Calculated properties

According to DFT (PBEsol), orthorhombic TiPtAu7 [Imm2] (remark: doubtful: it relaxed to a cell whose proportions differ from the given one's by over 8%) has an average volume per atom of 16.6 Å^3/atom.
At the hybrid DFT (HSE06) level, monoclinic Au4Mn2Li3 [C2/m] shows an E_f of -0.38 eV atom⁻¹.